Simulation summary

- fragmentation of adsorbed C2H5 into CH3 and CH2 adspecies on Si-terminated TaSi2(10-12): harmonic transition-state theory on RPBE//rev-vdW-DF2 log10 of the forward rate constant in s⁻¹ (200 °C) -5.7, log10 of the forward rate constant in s⁻¹ (300 °C) -2.4, log10 of the forward rate constant in s⁻¹ (400 °C) 0.0
- CH3NH* → CH3N* + H* on Mo(321): harmonic transition-state theory on RPBE//rev-vdW-DF2 log10 of the forward rate constant in s⁻¹ (200 °C) 2.2, log10 of the forward rate constant in s⁻¹ (300 °C) 4.1, log10 of the forward rate constant in s⁻¹ (400 °C) 5.5, log10 of the backward rate constant in s⁻¹ (300 °C, per site at unit coverages) -0.7